polar o-phase (Pca21) Hf0.5Zr0.5O2 (111) film with 5 layers of metal ions and vacuum on both sides, 4 HF adsorbed for every 45 Å² of each face, alternately stacked Hf and Zr planes, polar direction parallel to c / r²SCAN on r²SCAN+rVV10 geometries (remark: not checked against measurements; some molecules are loosely bound and turn easily; sensitive to the arrangement of H) / vacuum level difference between the polar faces (positive minus negative): -2.49 eV